Simulation summary

crystal & symmetry & case & method & mean atomic volume [Å³ per atom] \\
\hline
La2Pt8NiPd & P6/mmm & +1% biaxial strain in the (10-10) plane & PET-OMAD-S (machine-learned potential) & 18.1 \\
cubic NbCo$_{4}$Pt & F$\bar{4}$3m & - & DFT-PBEsol & 12.0 \\